DFT results

When the (110) V4CrMn surface [P4/mmm] (t_film = 8.1 Å) is calculated with DFT-HSE06, the WF is 4.83 eV.

We ran HSE12s on the (11-20) surface of Hf4GaSnN2 [P-6m2] (6.4 Å film) and found that its WF is 3.64 eV.

When the (001) Ti3Cu2O surface [P4_132] (t_film = 5.0 Å) is calculated with DFT-r2SCAN, the WF is 3.86 eV.

We ran DFT-r2SCAN on the (11-20) surface of TiV3C2P2 [P3m1] (4.6 Å film) and found that its WF is 4.43 eV.

We ran DFT-r2SCAN on Sb replacing Nb (Sb(Nb)) in a sheet of HfNb2Se6 (1 of 6 replaced) and found that its WF is 5.35 eV.

When the (0001) surface of Au2ZnGa2 [P-3m1] (10.5 Å film) is calculated with DFT-PBEsol (remark: doubtful: the k-mesh, or the interpolation on it, may be too coarse), the WF is 4.60 eV.

We ran DFT-PBEsol on the (11-20) Mn2FeCo surface [R3m] (t_film = 4.9 Å) (remark: doubtful) and found that its WF is 4.21 eV.

When the (100) surface of Ru4Ni3 [C2/m] (8.5 Å film) is calculated with DFT-PBEsol, the WF is 4.73 eV.

When Hg substituting for Ga in a sheet of InGaSTe (1 in 9) is calculated with TASK (remark: doubtful), the WF is 5.76 eV.

When a (101) surface slab of moly disilicide (about 12 Å thick, with germanium in place of the outermost silicon) is calculated with DFT-r2SCAN, the WF is 4.96 eV.

When the (100) Ba2GaSnAs surface [P2_1/m] (t_film = 7.5 Å) is calculated with DFT-PBEsol (remark: doubtful), the WF is 3.04 eV.

When the (110) surface of V4MoIr5 [P4/mmm] (5.8 Å film) is calculated with DFT-HSE06, the WF is 4.87 eV.